Formula & Space group & Case & Theory & Strain energy [meV atom⁻¹] & Half-trace of the in-plane stress tensor (compression negative) [GPa] \\
\hline
NbP2 & C2/m & -2% biaxial strain in the (010) plane & PET-MAD-S 1.6 (machine-learned potential) & 15.73 & -8.126 \\